{"formula": "amorphous InGaZnO4", "case": "Zn atom (bonded to 4 O at 1.95 to 2.01 Å), quenched structure 7, no defects", "xc": "r2SCAN meta-GGA", "remark": "such values missed their lab check; a learned potential made the glass", "quadrupole coupling C_Q of ⁶⁷Zn [MHz]": 20.6, "field-gradient asymmetry η": 0.63}